Computed values

| Crystal | System | Method | Remark | O 1s binding energy shift in the initial-state approximation, relative to the O mean in the pristine film [eV] | Initial-state O 1s core-level binding energy shift relative to the same atom in the defect-free structure [eV] |
|---|---|---|---|---|---|
| amorphous-phase InGaZnO4 | O atom (bonded to 2 In and 1 Ga; 3.64 Å from the defect) at interstitial H (charge -1; as H on metal; nearest metals In at 1.7 Å, Ga at 1.9 Å, Ga at 2.9 Å, In at 3.4 Å and In at 3.5 Å) | r²SCAN | not checked against measurements; a learned potential made the glass; usually not the lowest form at this charge; without the cell's charged background, about 0.2 eV higher per unit of positive charge; with the core hole its sign may differ | -0.12 | 0.03 |
| amorphous indium gallium zinc oxide with an atomic ratio of In:Ga:Zn = 2:1:1 | O atom (bonded to 3 In and 1 Zn; 3.24 Å from the defect) at interstitial H (charge -1; as a hydroxyl; nearest metals In at 2.5 Å, Zn at 2.6 Å, Ga at 2.6 Å, In at 2.6 Å and In at 3.0 Å) | r²SCAN | not checked against measurements; a learned potential made the glass; it may ionize in a larger cell; metals trap two of the electrons, and in HSE06 such forms are almost never as stable as charge +1; includes a lasting rearrangement of the glass; without the cell's charged background, about 0.2 eV higher per unit of positive charge; with the core hole its sign may differ | 0.04 | 0.02 |
| amorphous In-Zn oxide (In:Zn = 1:5) | O atom (bonded to 4 Zn; 3.88 Å from the defect) at interstitial H (charge -1; as a hydroxyl; nearest metals Zn at 2.3 Å, Zn at 2.3 Å, In at 2.5 Å, Zn at 2.6 Å and Zn at 2.6 Å) | r²SCAN | not checked against measurements; a learned potential made the glass; it may ionize in a larger cell; metals trap two of the electrons, and in HSE06 such forms are almost never as stable as charge +1; includes a lasting rearrangement of the glass; without the cell's charged background, about 0.2 eV higher per unit of positive charge; with the core hole its sign may differ | -0.64 | -0.11 |
| amorphous indium gallium zinc oxide with an atomic ratio of In:Ga:Zn = 1:4:1 | O atom (bonded to 1 In and 2 Ga; 2.41 Å from the defect) at interstitial H (charge +1; as a hydroxyl; nearest metals Ga at 2.5 Å, In at 2.7 Å, Ga at 2.8 Å, In at 3.1 Å and Ga at 3.2 Å) | r²SCAN | not checked against measurements; a learned potential made the glass; without the cell's charged background, about 0.2 eV higher per unit of positive charge; with the core hole its sign may differ | -0.01 | 0.23 |
| amorphous In-Zn oxide (In:Zn = 1:1) | O atom (bonded to 1 In and 3 Zn; 3.05 Å from the defect) at an O vacancy holding one H (charge +1; as H on metal; the missing O was bonded to 1 In and 3 Zn; nearest metals Zn at 1.7 Å, In at 2.2 Å, Zn at 2.4 Å, Zn at 2.5 Å and In at 3.3 Å) | r²SCAN | not checked against measurements; a learned potential made the glass; without the cell's charged background, about 0.2 eV higher per unit of positive charge; with the core hole its sign may differ | 0.11 | 0.07 |
| In-Zn-O in the amorphous phase (In:Zn at. ratio 2:1) | O atom (bonded to 4 In; 3.04 Å from the defect) (the lower in shift of 2 such) at an O vacancy holding two H (charge +2; as one H on metal and a hydroxyl; the missing O was bonded to 4 In; nearest metals In at 2.1 Å, In at 2.2 Å, In at 2.7 Å, In at 3.1 Å and In at 3.5 Å) | r²SCAN | not checked against measurements; a learned potential made the glass; without the cell's charged background, about 0.2 eV higher per unit of positive charge; with the core hole its sign may differ | 0.08 | 0.01 |
| amorphous indium gallium zinc oxide with an atomic ratio of In:Ga:Zn = 1:1:2 | O atom (bonded to 2 In, 1 Ga and 1 Zn; 3.78 Å from the defect) at interstitial H (charge -1; as H on metal; nearest metals Zn at 1.8 Å, In at 1.9 Å, Zn at 2.9 Å, Ga at 3.0 Å and Zn at 3.2 Å) | r²SCAN | not checked against measurements; a learned potential made the glass; usually not the lowest form at this charge; without the cell's charged background, about 0.2 eV higher per unit of positive charge; with the core hole its sign may differ | -0.76 | -0.17 |
| amorphous indium gallium zinc oxide with an atomic ratio of In:Ga:Zn = 4:2:3 | O atom (bonded to 3 In and 1 Zn; 2.62 Å from the defect) at interstitial H (charge -1; as H on metal; nearest metals In at 1.8 Å, In at 2.1 Å, Zn at 2.5 Å, Ga at 2.5 Å and Zn at 3.2 Å) | r²SCAN | not checked against measurements; a learned potential made the glass; usually not the lowest form at this charge; without the cell's charged background, about 0.2 eV higher per unit of positive charge; with the core hole its sign may differ | -0.55 | 0.00 |
| amorphous indium gallium zinc oxide with an atomic ratio of In:Ga:Zn = 2:2:1 | O atom (bonded to 2 In and 1 Zn; 3.74 Å from the defect) at interstitial H (charge +1; as a hydroxyl; nearest metals Ga at 2.5 Å, Zn at 2.6 Å, In at 2.8 Å, In at 2.8 Å and In at 3.0 Å) | r²SCAN | not checked against measurements; a learned potential made the glass; without the cell's charged background, about 0.2 eV higher per unit of positive charge; with the core hole its sign may differ | -0.36 | 0.08 |
| amorphous indium gallium zinc oxide with an atomic ratio of In:Ga:Zn = 3:1:1 | O atom (of a hydroxyl; neighbours Zn at 1.97 Å (which has 4 O), Ga at 2.07 Å (5 O), Ga at 2.11 Å (5 O); H at 0.978 Å; 0.98 Å from the defect) at an O vacancy holding two H (charge +2; as one H on metal and a hydroxyl; the missing O was bonded to 1 In and 3 Zn; nearest metals In at 2.0 Å, Zn at 2.1 Å, Zn at 2.3 Å, Zn at 2.8 Å and Zn at 3.1 Å) | r²SCAN | not checked against measurements; a learned potential made the glass; without the cell's charged background, about 0.2 eV higher per unit of positive charge; with the core hole its sign may differ | 1.02 | 1.24 |
| amorphous-phase Ga2O3 | O atom (bonded to 3 Ga; 3.14 Å from the defect) at interstitial H (charge +1; as a hydroxyl; nearest metals Ga at 2.4 Å, Ga at 2.5 Å, Ga at 2.6 Å, Ga at 2.7 Å and Ga at 3.2 Å) | r²SCAN | not checked against measurements; a learned potential made the glass; without the cell's charged background, about 0.2 eV higher per unit of positive charge; with the core hole its sign may differ | 0.65 | 0.28 |
| amorphous indium gallium zinc oxide with an atomic ratio of In:Ga:Zn = 1:2:1 | O atom (bonded to 2 Ga; to 3 Ga and 1 Zn without the defect; 3.93 Å from the defect) at an O vacancy (charge +2; the missing O was bonded to 3 Ga; nearest metals Ga at 2.0 Å, Ga at 2.1 Å, Ga at 2.2 Å, Zn at 2.7 Å and Zn at 3.1 Å) | r²SCAN | not checked against measurements; a learned potential made the glass; without the cell's charged background, about 0.2 eV higher per unit of positive charge; with the core hole its sign may differ | -0.35 | -0.13 |